DFT results

| Compound | Space group | System | expt. | Functional | Remark | Result |
|---|---|---|---|---|---|---|
| Pb<sub>5</sub>C<sub>3</sub>Ge<sub>2</sub> | P3m1 | - | - | GGA-PBEsol | - | density ρ 8.915 g cm⁻³; mean distance to the closest neighbouring atom 2.455 angstrom; unit cell dimension a 3.691 angstrom; c-axis length 19.21 angstrom; first-shell ⟨d⟩ at the Pb site 2.462 angstrom |
| CdSc<sub>2</sub>O<sub>4</sub> | Fd-3m | - | - | GGA-PBEsol | - | density ρ 4.886 g cm⁻³; mean distance to the closest neighbouring atom 2.124 angstrom; unit cell dimension a 8.980 angstrom; avg. NN distance at the Sc site (6 neighbors) 2.114 angstrom |
| AgNaSe | Pnma | - | - | GGA-PBE | - | density ρ 5.294 g cm⁻³; mean distance to the closest neighbouring atom 2.832 angstrom; unit cell dimension a 7.401 angstrom; b lattice parameter 4.335 angstrom; c-axis length 8.205 angstrom; avg. NN distance at the Na site (14 neighbors) 3.343 angstrom |
| Hf2PtZn | P4mm | - | - | GGA-PBE | - | density ρ 13.97 g cm⁻³; mean distance to the closest neighbouring atom 2.805 angstrom; unit cell dimension a 3.367 angstrom; c-axis length 6.473 angstrom; avg. NN distance at the Hf site (14 neighbors) 3.117 angstrom |
| WSiC2 | P3m1 | - | - | GGA-PBEsol | - | density ρ 8.533 g cm⁻³; mean distance to the closest neighbouring atom 1.935 angstrom; unit cell dimension a 3.092 angstrom; c-axis length 11.09 angstrom; avg. NN distance at the W site (4 neighbors) 2.039 angstrom |
| γ-Fe | - | - | density = 7.65 g/cm³ (γ, fcc, high-temperature phase) | GGA-PBE | not the ground state; doubtful | density ρ 8.807 g cm⁻³; mean distance to the closest neighbouring atom 2.460 angstrom |
| MgZn3O4 | Cc | - | - | GGA-PBE | - | density ρ 4.784 g cm⁻³; mean distance to the closest neighbouring atom 1.992 angstrom; unit cell dimension a 6.573 angstrom; b lattice parameter 11.38 angstrom; c-axis length 6.206 angstrom; angle between the a and c axes of the conventional cell 121.8 degrees |
| Ga<sub>2</sub>AlP<sub>2</sub>As | P3m1 | - | - | r²SCAN | - | density ρ 3.967 g cm⁻³; mean distance to the closest neighbouring atom 2.380 angstrom; unit cell dimension a 3.912 angstrom; c-axis length 9.578 angstrom; avg. NN distance at the Ga site (4 neighbors) 2.403 angstrom |
| TaCo<sub>2</sub>Ni | Pmm2 | - | - | GGA-PBE | - | density ρ 11.82 g cm⁻³; mean distance to the closest neighbouring atom 2.469 angstrom; unit cell dimension a 2.735 angstrom; b lattice parameter 3.517 angstrom; c-axis length 5.222 angstrom; avg. NN distance at the Ta site (12 neighbors) 2.648 angstrom |
| NdAuPb | P6<sub>3</sub>/mmc | - | a = 4.764, c = 7.628 Å (CaIn2 type, X-ray powder diffraction) | GGA-PBEsol | - | density ρ 12.26 g cm⁻³; mean distance to the closest neighbouring atom 3.000 angstrom; unit cell dimension a 4.897 angstrom; c-axis length 7.152 angstrom; minimum Au–neighbor distance d<sub>min</sub> 2.827 angstrom |
| Y<sub>3</sub>ScAu<sub>4</sub> | Im-3m | - | - | GGA-PBE | - | density ρ 10.12 g cm⁻³; mean distance to the closest neighbouring atom 3.083 angstrom; unit cell dimension a 7.120 angstrom; avg. NN distance at the Au site (8 neighbors) 3.083 angstrom |
| In<sub>6</sub>P<sub>5</sub>N | P31m | - | - | r²SCAN | - | density ρ 5.006 g cm⁻³; mean distance to the closest neighbouring atom 2.392 angstrom; unit cell dimension a 7.028 angstrom; c-axis length 6.651 angstrom; avg. NN distance at the P site (4 neighbors) 2.553 angstrom |
| ordered W<sub>0.75</sub>Mo<sub>0.25</sub>Se<sub>2</sub> | Pm | - | - | PBE+D3(BJ) | - | density ρ 8.730 g cm⁻³; mean distance to the closest neighbouring atom 2.543 angstrom; unit cell dimension a 5.908 angstrom; b lattice parameter 3.280 angstrom; c-axis length 12.56 angstrom; angle between the a and c axes of the conventional cell 90.11 degrees |
| Ir | - | - | density = 22.4 g/cm³ (298 K, rounded value), a = 3.839 Å (293 K) | GGA-PBEsol | - | density ρ 22.70 g cm⁻³; mean distance to the closest neighbouring atom 2.709 angstrom; unit cell dimension a 3.831 angstrom; avg. NN distance at the Ir site (12 neighbors) 2.709 angstrom |
| β-SrSi<sub>2</sub> | - | - | density = 3.51 g/cm³ (α-ThSi2 type, high-pressure high-temperature synthesised form, X-ray diffraction), a = 4.438, c = 13.83 Å (α-ThSi2 type, high-pressure high-temperature synthesised form, X-ray diffraction) | GGA-PBE | - | density ρ 3.460 g cm⁻³; mean distance to the closest neighbouring atom 2.625 angstrom; unit cell dimension a 4.465 angstrom; c-axis length 13.84 angstrom; avg. NN distance at the Sr site (12 neighbors) 3.311 angstrom |
| ordered HgS<sub>0.8</sub>Se<sub>0.2</sub> | R3m | - | - | GGA-PBEsol | - | density ρ 7.675 g cm⁻³; mean distance to the closest neighbouring atom 2.557 angstrom; unit cell dimension a 4.197 angstrom; c-axis length 51.49 angstrom; avg. NN distance at the Hg site (4 neighbors) 2.572 angstrom |
| ordered Ti<sub>0.5</sub>Zr<sub>0.5</sub>GeO<sub>4</sub> | I-4m2 | - | - | GGA-PBEsol | - | density ρ 5.131 g cm⁻³; mean distance to the closest neighbouring atom 1.801 angstrom; unit cell dimension a 6.549 angstrom; c-axis length 6.224 angstrom; avg. NN distance at the Ti site (8 neighbors) 2.124 angstrom |
| AlSbO4 | I-4 | at 1.5 GPa | - | GGA-PBE | - | density ρ 3.215 g cm⁻³; mean distance to the closest neighbouring atom 1.784 angstrom; minimum Al–neighbor distance d<sub>min</sub> 1.763 angstrom |
| PtPdGe | P-62m | - | - | GGA-PBE | - | density ρ 13.18 g cm⁻³; mean distance to the closest neighbouring atom 2.538 angstrom; unit cell dimension a 6.680 angstrom; c-axis length 3.660 angstrom; avg. NN distance at the Pt site (4 neighbors) 2.517 angstrom |
| CdGeNSb | P3m1 | - | - | GGA-PBE | - | density ρ 5.812 g cm⁻³; mean distance to the closest neighbouring atom 2.178 angstrom; unit cell dimension a 3.969 angstrom; c-axis length 6.720 angstrom; first-shell ⟨d⟩ at the Ge site 1.850 angstrom |
| FeCoNi2 | Pmmm | - | - | GGA-PBEsol | not the ground state | density ρ 9.213 g cm⁻³; mean distance to the closest neighbouring atom 2.442 angstrom; unit cell dimension a 2.449 angstrom; b lattice parameter 3.481 angstrom; c-axis length 4.908 angstrom; avg. NN distance at the Fe site (12 neighbors) 2.458 angstrom |
| HfO<sub>2</sub> | Pca2<sub>1</sub> | - | HfO2 (phase not stated): density = 10.108 g/cm³ (X-ray diffraction) | GGA-PBE | - | density ρ 10.35 g cm⁻³; unit cell dimension a 5.268 angstrom; b lattice parameter 5.048 angstrom; c-axis length 5.079 angstrom; avg. NN distance at the Hf site (7 neighbors) 2.156 angstrom |
| Au4Ge3 | R-3m | - | - | PBE+D3(BJ) | - | density ρ 12.89 g cm⁻³; mean distance to the closest neighbouring atom 2.570 angstrom; unit cell dimension a 3.151 angstrom; c-axis length 45.20 angstrom; first-shell ⟨d⟩ at the Ge site 2.647 angstrom |
| NaSr<sub>2</sub>AsCl<sub>2</sub> | P-6m2 | - | - | GGA-PBEsol | - | density ρ 3.297 g cm⁻³; mean distance to the closest neighbouring atom 3.007 angstrom; unit cell dimension a 4.243 angstrom; c-axis length 11.11 angstrom; avg. NN distance at the Na site (6 neighbors) 3.007 angstrom |
| ordered HgS<sub>0.5</sub>Se<sub>0.5</sub> | Pmc2<sub>1</sub> | - | - | GGA-PBEsol | - | density ρ 7.806 g cm⁻³; mean distance to the closest neighbouring atom 2.580 angstrom; unit cell dimension a 4.252 angstrom; b lattice parameter 7.371 angstrom; c-axis length 6.953 angstrom; avg. NN distance at the Hg site (4 neighbors) 2.607 angstrom |
| Ba2ScNbO6 | Pmm2 | - | - | GGA-PBEsol | - | density ρ 6.043 g cm⁻³; mean distance to the closest neighbouring atom 2.146 angstrom; unit cell dimension a 4.092 angstrom; b lattice parameter 8.250 angstrom; c-axis length 4.140 angstrom; avg. NN distance at the Ba site (12 neighbors) 2.919 angstrom |
| SrCaPCl | P4/mmm | - | - | GGA-PBEsol | - | density ρ 3.079 g cm⁻³; mean distance to the closest neighbouring atom 2.851 angstrom; unit cell dimension a 4.285 angstrom; c-axis length 5.702 angstrom; avg. NN distance at the Cl site (6 neighbors) 2.970 angstrom |
| TaPbS<sub>2</sub> | P6<sub>3</sub>/mmc | - | a = 3.3 Å (hexagonal) | GGA-PBE | - | density ρ 8.415 g cm⁻³; mean distance to the closest neighbouring atom 2.608 angstrom; unit cell dimension a 3.380 angstrom; c-axis length 18.05 angstrom; avg. NN distance at the Pb site (2 neighbors) 2.968 angstrom |
| Sb<sub>2</sub>Os<sub>2</sub>O<sub>7</sub> | Fd-3m | - | - | r²SCAN | - | density ρ 9.289 g cm⁻³; mean distance to the closest neighbouring atom 2.055 angstrom; unit cell dimension a 10.17 angstrom; avg. NN distance at the Sb site (2 neighbors) 2.202 angstrom |
| AgWO<sub>3</sub> | Pm-3m | - | - | GGA-PBEsol | - | density ρ 9.547 g cm⁻³; mean distance to the closest neighbouring atom 2.109 angstrom; unit cell dimension a 3.895 angstrom; avg. NN distance at the Ag site (12 neighbors) 2.754 angstrom |
| CoTe<sub>2</sub> | P6<sub>3</sub>/mmc | - | CoTe2 (marcasite, Pnnm): density = 8 g/cm³ (from X-ray cell) | rev-vdW-DF2 | - | density ρ 7.524 g cm⁻³; mean distance to the closest neighbouring atom 2.570 angstrom; unit cell dimension a 3.621 angstrom; c-axis length 12.21 angstrom; minimum Co–neighbor distance d<sub>min</sub> 2.570 angstrom |
| R8 Ge | - | - | Ge (Fd-3m): density = 5.323 g/cm³ (at STP) | GGA-PBE | - | density ρ 5.574 g cm⁻³; mean distance to the closest neighbouring atom 2.513 angstrom; unit cell dimension a 10.02 angstrom; c-axis length 5.971 angstrom; minimum Ge–neighbor distance d<sub>min</sub> 2.509 angstrom |